tin ditelluride (Fdd2); SCAN; calculated direct band gap: 1.133 eV